Simulation summary

At the r2SCAN meta-GGA level, wurtzite-structure GaN with 18.8% cation-site occupancy by germanium and 6.25% charge-compensating metal-site vacancies (stress-free, one quasi-random Ga36Ge9N48 cell, single domain) (remark: the same calculation in r2SCAN+rVV10 missed its lab check) shows a piezoelectric constant d33 of 2.7 pm/V, a piezoelectric constant d31 of -1.4 pm/V, a piezoelectric constant d15 of -3.1 pm/V and a piezoelectric constant d33,f of a clamped film (along c) of 2.04 pm/V.
According to transition-state theory on optB88-vdW//r²SCAN+rVV10, the reaction Ru(tmm)(CO)3 → Ru(tmm)(CO)2* + CO* (Ru(tmm)(CO)3 = tricarbonyl(trimethylenemethane)ruthenium) at a full inhibitor layer of trichloro(propyl)silane (bound by Si(nPr)Cl3 → SiC3H7Cl* + 2 Cl*; 1.3 per nm²), less one molecule per cell, on bare ruthenium(0001) (1.57 nm² cell, gas at 10 Pa) (remark: not checked against measurements; the inhibitors move aside, over an unknown barrier; with estimated vibrations) has a log10 of the reverse rate constant in s⁻¹ (250 °C) of 10.9 and a log10 of the forward rate per site in s⁻¹, ignoring the reverse reaction (250 °C) of 4.2.
At the RPBE on rescaled rev-vdW-DF2 geometries level, subsurface interstitial B under the Al-terminated RuAl(100) surface (1.4 B atoms/nm², most stable site 2.15 to 4.3 Å deep) (remark: the same calculation in rev-vdW-DF2 missed its lab check on pure metals) shows an absorption energy (B taken from gaseous BH3 minus 3/2 H2, negative if exothermic) of 0.07 eV and an energy relative to B on the surface of -0.74 eV.
At the LAK on r²SCAN geometries level, a Ga atom (bonded to 4 O; 2.61 Å from the defect) at an O vacancy holding two H (charge 0; as two H on metals; the missing O was bonded to 3 In and 1 Ga; nearest metals Ga at 1.9 Å, In at 2.3 Å, In at 2.3 Å, In at 2.4 Å and In at 3.5 Å) in amorphous phase of In-Ga-Zn-O with 5:1:3 cation stoichiometry (remark: such values missed their lab check; a learned potential made the glass) shows a quadrupole coupling C_Q of ⁷¹Ga of 15.6 MHz.
According to RPBE//rev-vdW-DF2, Ti(N(CH3)2)2N adsorbed on N/Ti-terminated TiN(100) (remark: the same calculation in rev-vdW-DF2 missed its lab check) has a formation energy (against Ti(s), CH4(g), NH3(g) and H2(g)) of 3.53 eV.
At the ωB97M-V//ωB97X-D3(BJ) level, the gas-phase dissociative electron attachment e⁻ + LuH → Lu + H⁻ (remark: not checked against measurements; includes a large, rough spin-orbit shift; an atom's spin-orbit lowering may be too small) shows a thermochemical threshold energy at 0 K of 2.38 eV.
At the DFT-LDA level, an antiparallel bilayer of PtSe2 in AbC AcB stacking (sites lettered from the bottom, anions in capitals, in an applied vertical field D/ε0, positive upward, atoms held fixed, steps are vacuum above minus below, without the applied field's own drop) (remark: not checked against measurements) shows an electrostatic potential step at -2 V/nm of -1868.3 mV, an electrostatic potential step at -1 V/nm of -879.2 mV, an electrostatic potential step at -0.4 V/nm of -285.8 mV, an electrostatic potential step at 0 V/nm of 109.7 mV, an electrostatic potential step at 0.4 V/nm of 505.2 mV and an electrostatic potential step at 1 V/nm of 1098.5 mV.
According to RPBE//rev-vdW-DF2, Hacac adsorbed on Ni/Si-terminated NiSi(111) (Hacac: acetylacetone (enol)) (remark: the same calculation in rev-vdW-DF2 missed its lab check) has an adsorption energy (negative if bound) of -0.02 eV and a formation energy (against CH4(g), H2O(g) and H2(g)) of 6.09 eV.
According to r2SCAN meta-GGA, interstitial O in amorphous InGaZnO4 (cooled at 270 K/ps) (charge -2, as an oxide ion, with O bonded to Zn at 2.11 Å, In at 2.11 Å, In at 2.15 Å, In at 2.30 Å) (remark: a learned potential made the glass) has a highest harmonic wavenumber of the defect's atoms, with the host held of 531 cm-1 and a Bader charge of that O of -1.31 e.
According to HSE06+rVV10 on r²SCAN+rVV10 geometries, one Mo atom on free-standing monolayer 1H-MoS2 with a 21.8° tilt boundary of pentagons and heptagons, with Mo-Mo bonds (remark: not checked against measurements; leaving the opening costs more) has a barrier to pass through the sheet from where it lands of 0.49 eV.
According to a collision-limit estimate on ωB97M(2)//PBE0-D3(BJ), the gas-phase reaction Ge(GeH3)Cl3 → GeCl3 + GeH3 (remark: not checked against measurements) has a log10 of an upper bound on the high-pressure rate constant in s⁻¹ (200 °C) of -13.1, a log10 of an upper bound on the high-pressure rate constant in s⁻¹ (300 °C) of -7.6 and a log10 of an upper bound on the high-pressure rate constant in s⁻¹ (400 °C) of -3.7.
According to PBE0-D3(BJ)//ωB97X-D3(BJ), the gas-phase dissociative electron attachment e⁻ + AlH2(OEt) → AlH2⁻ + OEt (remark: not checked against measurements; a structure keeps a stray imaginary mode) has a thermochemical threshold energy at 0 K of 3.63 eV.